Simulation summary

Calculations on the reaction In* + 3 F* + 2 Sn(acac)2(g) → In vacancy + InF(acac)2(g) + 2 SnF(acac)(g) at a top In atom (originally bonded to 3 O and 3 F) on In2O3(111) (bixbyite, Ia-3, fluorinated surface, 3.4 F/nm²) (surface area of 1.78 nm² per cell) with RPBE//r2SCAN+rVV10 (remark: r2SCAN+rVV10 missed its lab check on which materials etch) yield a ΔE_rxn per atom removed (overall reaction) of 2.06 eV.

With ωB97X-D3(BJ), we obtain for an intermediate of the gas-phase reaction Si(CH3)2(N(CH3)2)2 + Si(NH2)4 → Si(CH3)2(NH2)(N(CH3)2) + Si(NH2)3(N(CH3)2) (singlet, with both the old and the new bonds; second reactant: a molecular model of an amino group; surface modeled: silicon nitride) a Si–N separation for the bond that undergoes scission in the reaction of 1.92 Å, a silicon–nitrogen distance of the shorter bond formed during the reaction of 1.94 Å, a silicon–nitrogen Mayer bond order for the shorter bond formed during the reaction of 0.65, a Si···N separation for the longer bond made in the reaction of 2.10 Å and a Mayer bond order (MBO) of the longer Si–N bond made in the reaction of 0.57.

Calculations on Cr_Si in 4H-silicon carbide (space group P63mc) (4H polytype, charge 0, spin 1, on the quasi-cubic site of Si, about C3v symmetry, nucleus: C with 3 Si at 1.88 Å and 1 Cr at 1.97 Å, 1.97 Å from the atom with the most spin) with hybrid DFT (HSE06) yield a smallest-magnitude principal value of the ¹³C hyperfine tensor of -22.2 MHz, a ¹³C hyperfine tensor eigenvalue with the second-largest absolute value of -22.2 MHz, a largest-magnitude principal value of the ¹³C hyperfine tensor of -25.5 MHz and a core contribution to A_iso(¹³C) of 4.20 MHz.

Calculations on the decomposition of surface-bound CF3CHO to surface-bound CF3CO and hydrogen adatom on Ir(111) with RPBE//rev-vdW-DF2 (remark: not checked against measurements) yield a reaction energy E_rxn, non-interacting separate adsorbates of -0.70 eV.

Calculations on the Si_Hf-v_O complex in baddeleyite-type hafnium oxide (charge +1, spin 1/2, on the O site with 3 Hf at a mean 2.08 Å, about C1 symmetry, nucleus: O with 3 Hf at 2.04 to 2.11 Å, 3.53 Å from the atom with the most spin) with DD-PBE0 on HSE06 geometries (remark: this charge is never the stable one) yield a Fermi contact hyperfine coupling a_iso of ¹⁷O of -13.6 MHz, an anisotropic ¹⁷O hyperfine coupling constant b (A∥ = a + 2b) of -3.96 MHz, a quadrupolar coupling constant χ of oxygen-17 of 0.72 MHz and a spin density integrated over the atom's Voronoi cell of 0.056 electrons.

With r2SCAN+rVV10, we obtain for Ca and Si co-doped wurtzite GaN (16.7% and 16.7% of cation sites, respectively) (zero external stress, random alloy modelled by one Ga32Ca8Si8N48 SQS) (remark: this method missed its lab check) a high-frequency dielectric constant perpendicular to the c axis of 5.34 and an electronic dielectric constant along [0001] of 5.43.

Calculations on an O atom (neighbours Zn at 1.98 Å (which has 4 O), In at 2.11 Å (6 O), In at 2.11 Å (6 O), In at 2.54 Å (7 O); 2.55 Å from the defect) at interstitial H (charge 0; as H on metal; nearest metals Zn at 1.7 Å, Zn at 2.3 Å, Ga at 2.9 Å, Ga at 3.2 Å and Ga at 3.3 Å) in a-InGaZnO (In:Ga:Zn = 3:2:1) with DFT (r2SCAN) (remark: a learned potential made the glass; the structure isn't a minimum in HSE06; this form is never the stable one in HSE06) yield a s-like net spin within the atom's PAW radius of 0.006 electrons and a p-projected spin density integrated over the atomic PAW sphere of 0.096 electrons.

With optB88-vdW//rev-vdW-DF2, we obtain for the elementary step Ti(CH3CH(CH3)O)(NH)* → Ti(NH)* + CH3CH(CH3)O* over N–Ti-terminated TiN(100) (remark: the same calculation in rev-vdW-DF2 missed its lab check) an E_a from the adsorbed reactant of 2.18 eV.

Calculations on a single Ru adatom on α-cristobalite SiO2(101) with 4.9 Si-H per nm² (any adsorbate–surface reaction included) with rev-vdW-DF2 (remark: the same calculation in r2SCAN+rVV10 missed its lab check; it reacts with the surface, and a lower structure may well be missing) yield an energy released on adsorbing a free atom from vacuum (positive if exothermic) of 2.27 eV.

Calculations on the gas-phase ion-pair formation e⁻ + c-C4F8O → C4F7O⁺ (SMILES F[C]1OC(F)(F)C(F)(F)C1(F)F) + F⁻ + e⁻ (parent molecule: octafluorotetrahydrofuran) with PBE0-D3(BJ)//ωB97X-D3(BJ) (remark: not checked against measurements) yield a thermodynamic threshold energy at 0 K of 10.10 eV.

Calculations on the Si(NHSiH3)3-NH2 + H3O⁺ acid hydrolysis reaction in water (Si–N cleavage, silicon nitride cluster model) (with 3 extra explicit water molecules and 1 M etchant, via an associative route) with DLPNO-CCSD(T)/CBS//B3LYP-D4 plus ωB97M-V/SMD solvation (remark: this method missed its lab check) yield a free energy of the pre-reaction complex with respect to the isolated reactants at 25 °C of -16.1 kJ mol⁻¹, a Gibbs free energy of the first transition state (Si-O bond formation) relative to the separated reactants at 25 °C of 19.4 kJ mol⁻¹, a ΔG of the adduct intermediate with respect to the separate reactants at 25 °C of 3.9 kJ mol⁻¹, a ΔG(TS2, Si–N cleavage + H transfer) vs. separated reactants at 25 °C of 23.3 kJ mol⁻¹ and a G(product complex) − G(separated reactants) at 25 °C of -71.5 kJ mol⁻¹.

With RPBE, we obtain for cubic PtAl2 (platinum dialuminide) (space group Fm-3m) (cubic fluorite phase, [100] tensile loading, zero lateral and shear stresses) (remark: the same calculation in r2SCAN missed its lab check; in r2SCAN an instability sets in before the peak) an ideal tensile strength (first maximum of the true stress) of 32.5 GPa.

With rev-vdW-DF2 on r2SCAN+rVV10 geometries, we obtain for the reaction B-O + H2O → B-OH + H-O of one molecule with one B-O bond in BPSG with an atomic ratio B:P:Si = 3:2:14 (modeled as Si28B6P4O75) (min. found across such bonds) (remark: the same calculation in r2SCAN+rVV10 missed its lab check on reaction energies; the glass is a bond-switching model) a reaction energy relative to the gas-phase molecule and the pristine glass (negative = exothermic) of -0.80 eV.

With optB86b-vdW, we obtain for parallel bilayer ZrSe2 with AbC BcA stacking (site letters run upward through the stack, cations lowercase and anions uppercase) (remark: not checked against measurements) a theoretical bandgap of 0.26 eV.

With hybrid DFT (HSE06), we obtain for the C_O-v_O complex in monoclinic HfZrO4 (HZO) (space group Pc) (atomically ordered alloy, global-minimum geometry for each charge state q) (remark: not checked against measurements) a formation energy change ΔE_form of the defect in charge state 0 for a -1.5% hydrostatic change in cell volume of 74 meV, a formation energy change ΔE_form of the defect in charge state 0 for a +1.5% hydrostatic change in cell volume of -74 meV, a strain-induced shift in formation energy under -2% in-plane biaxial strain on (001), charge state q = 0 of -59 meV, a strain-induced shift in formation energy under +2% in-plane biaxial strain on (001), charge state q = 0 of 2 meV, a formation energy change ΔE_form of the defect in charge state 0 (uniaxial stress ∥ [100], -1% strain) of -98 meV and a formation energy change ΔE_form of the defect in charge state 0 (uniaxial stress ∥ [100], +1% strain) of 88 meV.

Calculations on one H2O molecule in amorphous SiOₓ with x = 1.5 (modelled as Si44O66) (at one cell's lowest site, centred 2.79 Å from the nearest atom of the undisturbed glass, closest contact H to O 2.07 Å) with r2SCAN+rVV10 (remark: not checked against measurements; the glass is a bond-switching model) yield a binding energy of the dissolved species in the host (free gas as zero, negative if bound) of -0.67 eV and a zero-point energy correction to the solution energy of 0.07 eV.